Computed values

When P3 Ta2 in C2/m is calculated with r2SCAN meta-GGA, the mean distance from the Ta site to its 6 nearest neighbours is 2.526 Å.
We ran r²SCAN+rVV10 on Ti2TaMoSe8 in Cm and found that its mean distance from the Ta site to its 6 nearest neighbours is 2.582 Å.
When ordered Ta0.5Nb0.5S2 in P2/m is calculated with r²SCAN+D3(BJ), the mean distance from the Ta site to its 6 nearest neighbours is 2.461 Å.
We ran rev-vdW-DF2 on Hf1 S6 Sn1 Ta1 in Cm and found that its mean distance from the Ta site to its 6 nearest neighbours is 2.481 Å.
When Mn2 S4 Ta1 in C2/m is calculated with GGA-PBEsol, the mean distance from the Ta site to its 6 nearest neighbours is 2.454 Å.
We ran r2SCAN meta-GGA on Li2 Na2 O4 Ta1 in C2/m and found that its mean distance from the Ta site to its 6 nearest neighbours is 2.050 Å.
When Pt1 S4 Ta1 in P2/m is calculated with rev-vdW-DF2, the mean distance from the Ta site to its 6 nearest neighbours is 2.472 Å.
We ran r²SCAN+D3(BJ) on Pd1 Se6 Ta2 in C2/m and found that its mean distance from the Ta site to its 6 nearest neighbours is 2.594 Å.
We ran r2SCAN meta-GGA on C4 Ta2 W1 Zr1 in C2/m and found that its mean distance from the Ta site to its 6 nearest neighbours is 2.228 Å.
We ran r²SCAN+D3(BJ) on Re1 S3 Se3 Ta2 in Cm and found that its mean distance from the Ta site to its 6 nearest neighbours is 2.500 Å.
We ran rVV10 on S4 Ta1 V1 in C2/m and found that its mean distance from the Ta site to its 6 nearest neighbours is 2.475 Å.